{"formula": "MgHgTe2 (magnesium mercury telluride)", "sg": "P-4m2, no. 115", "xc": "hybrid DFT (HSE06)", "calculated E_gap [eV]": 1.4}
{"formula": "PtB (platinum boride)", "sg": "R-3m, no. 166", "case": "interstitial Al atom (Al_i)", "xc": "DFT (r2SCAN)", "voltage for inserting one aluminum atom [V]": -0.01, "relaxation volume of one Al interstitial [Å3]": 21.7, "ΔM_tot of the cell on adding one Al atom [μB]": 0.00}
{"formula": "half-Heusler LiMgBi", "sg": "F-43m, no. 216", "xc": "DFT (r2SCAN)", "atomic volume [A^3/atom]": 26}
{"formula": "Hf2CuSi4", "sg": "Cmcm", "xc": "DFT-PBEsol", "modulus of rigidity (G) [GPa]": 101, "elastic modulus (E) [GPa]": 246}